| formula | space group | case | functional | remark | substitution energy [eV] |
|---|---|---|---|---|---|
| BCT-ZnO | - | O-site P (P_O), 1 in 16 | SevenNet-l3i5 (machine-learned potential) | - | 3.9 |
| HgCd₃S₄ | Amm2 | Hg-site Ag (Ag_Hg), 1 in 4 | rSCAN | doubtful: it includes the strain energy of another functional's geometry | 1.0 |
| SnMoS4 | P-6m2 | P substituting for S (next to 3 Mo), 1 in 16 | MS2 | doubtful: it includes the strain energy of another functional's geometry | 1.6 |
| ZnNaSb | P4/nmm | Zn-site Au (Au_Zn), 1 in 8 | PBEsol | - | -0.1 |
| HgCd₅S₃Te₃ | P3m1 | Te-site Sb (Sb_Te) (site 2 of 3), 1 in 9 | PBE | doubtful: it includes the strain energy of another functional's geometry | 1.5 |
| NbTa₃S₈ | - | S-site As (As_S) (next to 1 Nb and 2 Ta) in a sheet, 1 in 24 | r2SCAN | - | 2.3 |
| malayaite (SnCaSiO₅) | - | Si-site Ga (Ga_Si), 1 in 4 | WC | doubtful: it includes the strain energy of another functional's geometry | 5.2 |
| orthorhombic Ti₂La₂O₇ | Cmc2₁ | Ti-site Ga (Ga_Ti) (site 2 of 2), 1 in 8 | PBEsol | - | 6.1 |
| ZnCd₄Te₅ | Cm | Te-site Sb (Sb_Te) (site 5 of 5), 1 in 15 | PBEsol | - | 1.5 |
| CdY₂S₄ | I4₁/amd | Cd-site Bi (Bi_Cd), 1 in 4 | r2SCAN+SOC | doubtful: it includes the strain energy of another functional's geometry | 2.2 |
| In2GaTe2Se | P3m1 | Ge substituting for Ga, 1 in 4 | PBEsol | - | 0.4 |
| LiMnO2 | P2/c | Sn substituting for Mn, 1 in 8 | PBEsol | - | 2.0 |
| InSbSeTe2 | R3m | As substituting for Te (6-fold site), 1 in 14 | PBE+D3 | doubtful: it includes the strain energy of another functional's geometry | 1.0 |
| InSc₂Y₃N₆ | P3m1 | Y-site Mg (Mg_Y) (site 3 of 3), 1 in 9 | PET-OMAD-S+D3(BJ) (machine-learned potential) | - | 2.6 |
| cubic LuH₂ | - | Lu-site Ti (Ti_Lu), 1 in 8 | PET-OMAD-S (machine-learned potential) | - | 0.7 |
| CdI2-type RhTe₂ | - | Te-site Br (Br_Te), 1 in 18 | LDA | doubtful: it includes the strain energy of another functional's geometry | -0.7 |